First-principles data

Calculations on Na4(SeO4)2·3H2O in Fdd2, no. 43 with r2SCAN yield a calculated band gap of 4.7 eV. With r2SCAN+U+rVV10, we obtain for Cs2LiVI6 in C2/m a calculated band gap of 1.0 eV. Calculations on NH4NaS in R-3m, no. 166 with HSE06 yield a calculated band gap of 4.1 eV. Calculations on In2MnSe2S2 in C2, no. 5 with HSE06 yield a calculated band gap of 2.3 eV.